Computed values

Q: What does r2SCAN give for Pb2SbTaO6 in R-3 (at 6 GPa) (remark: without LO-TO splitting)?
A: The top zone-centre optical mode is 773 1/cm.